formula; symmetry; functional; remark; result
cubic In7Cd; Fm-3m; TPSS; -; calculated band gap 0.00 eV
rhombohedral CaSrNaKBr6; R3; TPSS; doubtful: it includes the strain energy of another functional's geometry; formation energy -2.04 eV per atom